First-principles data

C38-type manganese aluminum germanide(100) surface, 7.7 Å slab | DFT-LDA | total magnetic moment per atom: 0.84 Bohr magnetons per atom